Relaxed structures from a DFT study of B on Ga's site at the Ga core of the 30° Shockley partial in GaAs (F-43m)

They can include metastable forms and reference structures, such as a clean host or a free molecule. Learned potentials proposed many of the starting structures, and made any amorphous part.

The defect in the dipole's cell (As288BGa287, charge +1, net moment 1 μB), relaxed in r2SCAN:
576
Lattice="21.4436 -19.6645 0.9696 20.3312 19.6645 -0.8532 0 0 16.0337" pbc="T T T"
As 12.495 9.411 -0.357
Ga 28.727 10.22 -0.284
As 17.197 6.139 -0.181
Ga 26.453 6.946 -0.197
As 19.489 9.401 -0.162
As 26.427 9.394 -0.205
Ga 14.827 10.225 -0.235
Ga 21.805 10.212 -0.155
As 14.852 12.69 -0.211
As 21.915 2.855 -0.066
Ga 17.264 3.687 -0.114
Ga 24.215 3.677 -0.089
As 24.15 6.128 -0.147
Ga 19.517 6.947 -0.148
As 21.805 12.667 -0.122
Ga 17.185 13.497 -0.136
Ga 24.116 13.481 -0.149
As 24.136 15.935 -0.075
As 17.244 15.955 -0.056
Ga 19.576 16.784 -0.025
As 12.974 -0.454 0.146
Ga 15.221 0.417 0.058
Ga 22.038 0.404 0.055
Ga 12.992 -2.916 0.291
Ga 26.876 -2.849 0.257
As 29.293 -6.931 0.407
As 31.618 -3.583 0.406
Ga 10.733 -6.304 0.473
Ga 31.617 -6.07 0.503
As 10.761 -3.895 0.479
As 8.396 -7.011 0.598
Ga 6.101 -2.902 0.722
Ga 33.926 -2.733 0.889
As 6.136 -0.427 0.861
Ga 3.897 0.445 0.966
As 41.193 -0.415 1.087
Ga 38.9 0.425 1.141
As 4.219 2.888 1.206
Ga 6.582 3.69 1.27
As 33.917 -0.248 1.402
As 6.638 6.148 1.373
Ga 34.445 3.693 1.537
As 34.501 6.147 1.547
Ga 8.983 6.933 1.561
Ga 11.33 10.257 1.62
As 11.429 2.811 1.686
As 13.69 6.135 1.725
Ga 29.911 6.988 1.672
As 29.897 9.428 1.694
As 9.582 -0.62 1.767
As 32.179 2.752 1.755
Ga 13.745 3.678 1.802
As 27.621 6.144 1.796
Ga 16.017 6.953 1.807
As 16 9.412 1.783
As 22.962 9.395 1.846
Ga 18.325 10.221 1.838
Ga 25.271 10.207 1.808
As 25.264 12.657 1.837
As 18.436 2.862 1.916
As 25.38 2.86 1.917
Ga 20.747 3.677 1.927
Ga 27.669 3.693 1.864
As 20.68 6.129 1.866
Ga 22.992 6.943 1.858
As 18.337 12.679 1.872
Ga 20.658 13.494 1.892
As 30.316 -0.247 2.016
Ga 25.533 0.41 2.024
As 20.705 15.95 1.973
Ga 23.022 16.779 1.957
As 16.287 -0.411 2.119
As 23.234 -0.416 2.057
Ga 11.767 0.397 2.079
Ga 18.587 0.413 2.077
As 18.727 -16.78 2.208
Ga 21.043 -15.948 2.174
As 21.05 -3.682 2.196
Ga 16.415 -2.864 2.221
Ga 23.363 -2.866 2.2
As 21.11 -13.493 2.253
Ga 16.48 -12.69 2.318
Ga 23.432 -12.672 2.264
As 16.495 -10.234 2.339
As 23.46 -10.213 2.293
Ga 18.807 -9.41 2.294
Ga 25.787 -9.393 2.337
As 18.791 -6.955 2.278
As 25.792 -6.929 2.312
Ga 21.104 -6.136 2.262
As 14.122 -3.702 2.311
As 28.105 -3.616 2.297
Ga 30.435 -2.728 2.348
B 32.165 0.701 2.315
Ga 14.16 -6.155 2.355
Ga 28.122 -6.091 2.384
Ga 9.558 -3.009 2.41
As 30.451 -10.254 2.488
Ga 11.879 -9.439 2.469
As 11.866 -6.997 2.498
As 32.794 -6.928 2.537
Ga 7.237 -6.204 2.618
Ga 35.13 -6.128 2.743
As 7.253 -3.758 2.672
Ga 7.49 0.415 2.749
As 35.181 -3.662 2.821
Ga 37.541 -2.88 2.926
As 2.817 -0.419 2.972
Ga 0.529 0.427 3.027
As 37.759 -0.425 3.122
Ga 35.487 0.398 3.234
As 7.796 2.829 3.263
As 35.636 2.871 3.477
Ga 10.171 3.589 3.612
As 10.165 6.075 3.598
Ga 33.378 6.994 3.561
Ga 31.076 3.823 3.686
As 31.061 6.237 3.666
Ga 12.493 6.935 3.703
As 12.495 9.411 3.652
Ga 28.742 10.216 3.722
As 14.929 2.858 3.85
As 17.19 6.133 3.828
Ga 26.463 6.956 3.806
As 19.489 9.402 3.845
As 26.433 9.405 3.802
Ga 14.824 10.232 3.773
As 14.842 12.699 3.795
As 21.921 2.859 3.941
As 28.827 2.882 3.857
Ga 17.255 3.678 3.899
Ga 24.22 3.678 3.916
As 24.16 6.131 3.86
Ga 19.511 6.946 3.862
Ga 21.806 10.217 3.853
As 21.815 12.674 3.885
Ga 17.176 13.498 3.878
Ga 24.129 13.492 3.859
As 24.178 15.951 3.93
Ga 28.964 0.413 3.987
As 17.227 15.955 3.966
Ga 19.557 16.781 3.991
As 19.782 -0.411 4.073
As 26.679 -0.409 4.052
Ga 15.062 0.413 4.092
Ga 22.08 0.409 4.055
As 22.18 -16.777 4.172
Ga 17.592 -15.946 4.233
Ga 24.512 -15.948 4.185
As 17.585 -3.685 4.222
As 24.546 -3.68 4.225
Ga 19.887 -2.863 4.191
As 12.737 -0.433 4.202
As 17.644 -13.494 4.302
As 24.585 -13.492 4.271
Ga 19.956 -12.672 4.265
Ga 26.918 -12.68 4.335
As 19.971 -10.217 4.295
Ga 22.289 -9.401 4.292
As 15.333 -6.961 4.343
As 22.276 -6.946 4.274
Ga 17.637 -6.137 4.283
Ga 24.597 -6.134 4.299
Ga 12.944 -2.882 4.303
Ga 26.863 -2.853 4.259
As 13.052 -10.238 4.439
As 26.954 -10.216 4.355
Ga 15.352 -9.409 4.353
As 29.305 -6.924 4.412
As 31.678 -3.581 4.407
Ga 29.287 -9.401 4.462
Ga 10.674 -6.141 4.49
Ga 31.632 -6.065 4.503
As 10.64 -3.661 4.503
Ga 32.297 0.669 4.542
As 8.389 -6.998 4.607
Ga 6.168 -2.902 4.724
Ga 34.049 -2.843 4.845
As 6.407 -0.437 4.819
Ga 4.079 0.42 4.937
As 41.133 -0.418 5.121
As 34.347 -0.422 5.226
Ga 38.845 0.424 5.185
As 4.246 2.877 5.203
Ga 6.596 3.679 5.263
As 6.647 6.142 5.368
Ga 34.502 3.774 5.475
As 34.538 6.207 5.544
As 32.244 2.923 5.596
Ga 8.987 6.933 5.561
Ga 11.328 10.258 5.628
As 11.386 2.788 5.718
As 13.678 6.118 5.738
Ga 29.914 6.984 5.704
As 29.899 9.425 5.714
Ga 13.725 3.654 5.819
Ga 27.662 3.701 5.839
As 27.619 6.15 5.806
Ga 16.009 6.944 5.816
As 15.995 9.405 5.789
Ga 18.323 10.215 5.846
Ga 25.269 10.203 5.817
As 30.336 -0.315 5.918
As 18.441 2.863 5.921
As 25.378 2.861 5.929
Ga 20.75 3.678 5.932
As 20.682 6.13 5.873
Ga 22.993 6.942 5.863
As 22.96 9.394 5.854
As 18.339 12.673 5.877
As 25.257 12.652 5.852
Ga 20.66 13.493 5.897
Ga 18.602 0.414 6.047
As 20.711 15.949 5.973
Ga 23.029 16.784 5.952
As 16.31 -0.417 6.066
As 23.232 -0.413 6.083
Ga 25.531 0.411 6.052
As 18.718 -16.78 6.221
Ga 21.035 -15.948 6.189
As 21.053 -3.678 6.21
Ga 16.417 -2.869 6.214
Ga 23.366 -2.864 6.21
As 21.104 -13.493 6.262
Ga 16.51 -12.655 6.32
Ga 23.425 -12.67 6.274
As 16.509 -10.208 6.35
As 23.455 -10.214 6.301
Ga 18.819 -9.395 6.305
Ga 25.782 -9.399 6.347
As 18.796 -6.944 6.291
As 25.784 -6.939 6.318
Ga 14.166 -6.159 6.348
Ga 21.109 -6.13 6.273
As 14.124 -3.706 6.288
As 28.091 -3.648 6.291
Ga 30.408 -2.753 6.304
Ga 11.628 0.386 6.276
Ga 11.88 -9.442 6.442
As 11.869 -7.002 6.439
Ga 28.112 -6.112 6.388
As 30.452 -10.254 6.492
As 32.791 -6.928 6.548
Ga 7.231 -6.215 6.636
Ga 9.524 -3.007 6.628
As 7.226 -3.774 6.718
Ga 35.13 -6.145 6.771
As 35.179 -3.684 6.869
As 2.858 -0.413 6.915
Ga 37.524 -2.87 6.952
Ga 0.567 0.427 6.988
Ga 7.345 0.434 6.951
As 37.677 -0.406 7.184
As 9.514 -0.613 7.258
Ga 35.387 0.478 7.276
As 7.756 2.854 7.291
As 35.596 2.923 7.47
Ga 10.147 3.605 7.634
Ga 31.097 3.698 7.637
As 10.154 6.085 7.609
Ga 33.379 7.005 7.565
As 31.09 6.157 7.673
Ga 12.488 6.936 7.712
As 12.494 9.41 7.659
Ga 28.729 10.216 7.729
As 28.822 2.89 7.843
As 17.195 6.142 7.837
Ga 26.455 6.947 7.816
As 26.428 9.395 7.811
Ga 14.828 10.22 7.784
As 14.853 12.682 7.808
Ga 29.064 0.456 7.891
As 14.951 2.856 7.857
Ga 17.263 3.689 7.904
Ga 24.215 3.677 7.924
As 24.153 6.128 7.869
Ga 19.516 6.949 7.87
As 19.487 9.403 7.856
Ga 21.804 10.214 7.863
As 21.803 12.669 7.897
Ga 17.185 13.494 7.883
Ga 24.114 13.482 7.87
As 24.133 15.936 7.944
As 26.754 -0.405 8.048
As 21.915 2.856 7.951
As 17.246 15.952 7.967
Ga 19.578 16.783 7.997
As 19.74 -0.409 8.085
Ga 15.22 0.417 8.076
Ga 22.044 0.405 8.065
As 22.191 -16.779 8.173
Ga 24.522 -15.952 8.185
Ga 17.583 -15.945 8.243
As 17.569 -3.679 8.232
As 24.555 -3.676 8.232
Ga 19.875 -2.861 8.199
As 12.973 -0.454 8.164
As 17.643 -13.491 8.31
As 24.588 -13.496 8.271
Ga 19.956 -12.672 8.276
Ga 26.923 -12.692 8.337
As 19.975 -10.217 8.304
Ga 22.291 -9.401 8.303
As 22.28 -6.946 8.283
Ga 17.626 -6.132 8.293
Ga 24.601 -6.133 8.306
Ga 12.992 -2.916 8.308
Ga 26.876 -2.856 8.257
As 13.033 -10.214 8.449
As 26.953 -10.227 8.361
Ga 15.344 -9.404 8.362
As 15.319 -6.953 8.355
As 29.297 -6.934 8.421
As 31.638 -3.579 8.407
Ga 29.285 -9.41 8.47
Ga 10.734 -6.304 8.489
Ga 31.623 -6.067 8.513
As 10.761 -3.895 8.496
As 8.398 -7.013 8.613
Ga 6.099 -2.903 8.741
Ga 33.993 -2.839 8.867
As 6.131 -0.427 8.881
Ga 3.89 0.444 8.987
As 41.203 -0.417 9.112
Ga 38.914 0.423 9.164
As 4.216 2.886 9.224
As 34.213 -0.387 9.27
Ga 6.58 3.688 9.288
As 6.635 6.146 9.39
Ga 34.515 3.774 9.517
As 34.535 6.208 9.553
Ga 8.981 6.93 9.577
Ga 11.327 10.253 9.637
As 11.428 2.811 9.703
As 32.208 3.026 9.705
As 13.689 6.135 9.742
Ga 29.916 6.985 9.682
As 29.9 9.425 9.71
As 9.581 -0.621 9.785
Ga 13.744 3.678 9.819
As 27.625 6.141 9.809
Ga 16.016 6.955 9.827
As 15.997 9.414 9.806
Ga 25.272 10.207 9.825
As 18.437 2.862 9.932
As 25.384 2.86 9.93
Ga 20.748 3.676 9.943
Ga 27.673 3.69 9.863
As 20.682 6.129 9.883
Ga 22.994 6.942 9.875
As 22.963 9.394 9.862
Ga 18.324 10.222 9.858
As 18.334 12.679 9.893
As 25.264 12.657 9.854
Ga 20.656 13.495 9.912
As 30.07 -0.409 10.028
Ga 25.538 0.41 10.028
As 20.701 15.951 9.996
Ga 23.02 16.78 9.978
As 16.29 -0.41 10.135
As 23.238 -0.415 10.069
Ga 11.766 0.397 10.096
Ga 18.591 0.414 10.093
As 18.727 -16.781 10.223
Ga 21.043 -15.951 10.193
As 21.052 -3.678 10.212
Ga 16.417 -2.863 10.238
Ga 23.365 -2.866 10.213
Ga 32.217 0.662 10.204
As 21.108 -13.496 10.27
Ga 16.51 -12.656 10.33
Ga 23.429 -12.679 10.281
As 23.453 -10.222 10.31
Ga 18.818 -9.396 10.31
As 25.773 -6.952 10.328
As 18.796 -6.945 10.294
Ga 21.109 -6.131 10.278
As 14.123 -3.7 10.327
As 28.062 -3.674 10.308
As 16.509 -10.209 10.354
Ga 25.778 -9.41 10.353
Ga 14.162 -6.154 10.372
Ga 28.098 -6.135 10.398
Ga 9.558 -3.01 10.428
Ga 30.391 -2.843 10.355
As 30.448 -10.257 10.504
Ga 11.881 -9.438 10.486
As 11.867 -6.996 10.515
As 32.791 -6.934 10.554
Ga 7.24 -6.209 10.636
As 7.254 -3.762 10.689
Ga 35.133 -6.155 10.774
Ga 7.489 0.415 10.766
As 35.185 -3.695 10.857
Ga 37.54 -2.89 10.952
As 2.81 -0.419 10.997
Ga 0.52 0.426 11.058
As 37.78 -0.434 11.161
Ga 35.521 0.408 11.239
As 7.795 2.829 11.28
As 35.626 2.879 11.476
Ga 10.17 3.589 11.629
As 10.164 6.075 11.615
Ga 33.387 6.997 11.58
Ga 31.053 3.856 11.709
As 31.058 6.263 11.7
Ga 12.493 6.935 11.72
As 12.493 9.411 11.67
Ga 28.747 10.206 11.744
As 17.19 6.132 11.846
Ga 26.467 6.953 11.822
As 26.436 9.401 11.818
Ga 14.822 10.233 11.8
As 14.838 12.701 11.833
As 14.929 2.857 11.866
As 28.822 2.88 11.868
Ga 17.255 3.677 11.916
Ga 24.223 3.675 11.933
As 24.164 6.128 11.877
Ga 19.512 6.945 11.878
As 19.489 9.4 11.862
Ga 21.807 10.216 11.87
As 21.816 12.672 11.902
Ga 17.173 13.498 11.901
Ga 24.13 13.491 11.875
As 24.179 15.95 11.947
Ga 28.897 0.417 12.02
As 21.924 2.858 11.957
As 17.219 15.956 11.997
Ga 19.551 16.782 12.015
As 19.787 -0.411 12.089
As 26.634 -0.423 12.084
Ga 15.063 0.413 12.108
Ga 22.087 0.408 12.073
As 22.175 -16.779 12.194
Ga 24.509 -15.951 12.205
Ga 17.594 -15.949 12.249
As 17.587 -3.684 12.239
As 24.537 -3.687 12.243
Ga 19.889 -2.863 12.208
As 12.737 -0.434 12.218
As 17.644 -13.494 12.318
As 24.581 -13.496 12.289
Ga 19.956 -12.674 12.284
As 19.969 -10.219 12.312
Ga 22.287 -9.405 12.31
As 22.271 -6.95 12.292
Ga 17.638 -6.136 12.301
Ga 24.591 -6.142 12.317
Ga 12.944 -2.883 12.32
Ga 26.854 -2.87 12.276
Ga 26.915 -12.685 12.353
As 26.949 -10.223 12.373
Ga 15.355 -9.406 12.371
As 15.334 -6.959 12.361
As 29.295 -6.938 12.43
As 31.65 -3.604 12.429
As 13.054 -10.236 12.458
Ga 29.283 -9.412 12.482
Ga 10.675 -6.144 12.508
Ga 31.625 -6.088 12.525
As 10.64 -3.663 12.52
As 8.392 -7.006 12.625
Ga 6.17 -2.903 12.74
As 6.408 -0.438 12.836
Ga 34.016 -2.869 12.86
Ga 4.081 0.419 12.956
Ga 32.2 0.654 13.041
As 34.334 -0.432 13.233
As 41.115 -0.416 13.157
Ga 38.818 0.424 13.238
As 4.247 2.876 13.221
Ga 6.596 3.679 13.281
As 6.647 6.141 13.387
Ga 34.517 3.761 13.502
As 34.534 6.197 13.565
Ga 8.987 6.933 13.58
Ga 11.328 10.258 13.648
As 11.387 2.788 13.735
As 32.218 2.994 13.655
As 29.901 9.416 13.744
Ga 13.725 3.653 13.836
As 13.678 6.117 13.755
As 27.618 6.147 13.826
Ga 16.009 6.942 13.834
Ga 29.917 6.972 13.753
As 15.997 9.402 13.809
Ga 25.27 10.201 13.833
As 18.442 2.861 13.937
As 25.378 2.859 13.948
Ga 20.752 3.676 13.949
Ga 27.661 3.7 13.864
As 20.683 6.128 13.888
Ga 22.994 6.94 13.878
As 22.961 9.392 13.869
Ga 18.324 10.214 13.863
As 18.341 12.671 13.894
As 25.258 12.65 13.867
Ga 20.662 13.491 13.913
As 30.196 -0.369 13.991
As 20.714 15.948 13.99
Ga 23.031 16.784 13.968
As 16.311 -0.418 14.082
As 23.227 -0.415 14.111
Ga 18.603 0.412 14.063
Ga 25.525 0.409 14.097
As 18.706 -16.782 14.247
Ga 21.029 -15.95 14.21
As 21.052 -3.68 14.229
Ga 16.416 -2.87 14.231
Ga 23.364 -2.866 14.231
As 21.099 -13.496 14.283
Ga 16.507 -12.661 14.338
Ga 23.421 -12.673 14.293
As 23.45 -10.217 14.319
Ga 18.816 -9.399 14.323
As 18.794 -6.947 14.309
As 25.776 -6.946 14.337
Ga 21.107 -6.133 14.292
As 14.124 -3.708 14.306
As 28.068 -3.662 14.315
Ga 30.392 -2.811 14.348
Ga 11.629 0.386 14.292
As 16.507 -10.213 14.368
Ga 25.777 -9.405 14.365
Ga 14.165 -6.161 14.367
Ga 28.103 -6.126 14.406
As 30.451 -10.254 14.513
Ga 11.88 -9.448 14.465
As 11.869 -7.006 14.458
As 32.787 -6.928 14.572
Ga 9.525 -3.008 14.645
Ga 7.232 -6.217 14.651
As 7.228 -3.776 14.733
Ga 35.116 -6.115 14.803
As 35.14 -3.639 14.921
As 2.86 -0.413 14.932
Ga 37.5 -2.862 14.977
Ga 0.57 0.426 15.007
Ga 7.348 0.435 14.966
As 37.591 -0.397 15.23
As 9.516 -0.613 15.274
As 7.758 2.855 15.308
Ga 35.256 0.474 15.405
As 35.574 2.913 15.514
As 10.155 6.086 15.626
Ga 33.372 6.985 15.597
Ga 10.149 3.606 15.651
As 31.091 6.119 15.724
Ga 12.49 6.936 15.729
Ga 31.102 3.646 15.768
As 14.951 2.856 15.873
As 28.806 2.892 15.872
Ga 29.068 0.466 16.022
As 19.736 -0.412 16.105
As 26.762 -0.401 16.092
As 22.192 -16.779 16.191
Ga 24.522 -15.951 16.201
As 17.567 -3.683 16.25
Ga 19.873 -2.863 16.217
Ga 17.569 -15.952 16.27
As 17.632 -13.498 16.332
As 24.588 -13.495 16.288
Ga 19.948 -12.676 16.297
As 19.971 -10.221 16.322
Ga 22.289 -9.402 16.322
As 22.28 -6.946 16.302
Ga 17.623 -6.137 16.311
Ga 24.601 -6.13 16.328
As 24.556 -3.675 16.253
Ga 26.923 -12.691 16.355
As 26.953 -10.225 16.379
Ga 15.339 -9.413 16.382
As 15.316 -6.961 16.373
As 13.031 -10.23 16.469
Ga 29.284 -9.408 16.49
